Crystal	Case	Functional	Remark	Isotropic component of the phosphorus-31 hyperfine tensor [MHz]	Dipolar ³¹P hyperfine coupling T (A∥ = A_iso + 2T) [MHz]
indium(III) phosphide	nitrogen replacing phosphorus paired with a vacant indium site, charge -2, spin 1/2, about Cs symmetry, nucleus: P with 4 In at 2.56 to 2.58 Å, 4.04 Å from the atom with the most spin	DD-PBE0 on HSE06 geometries	the isotropic part lacks core polarization	28.3	15.9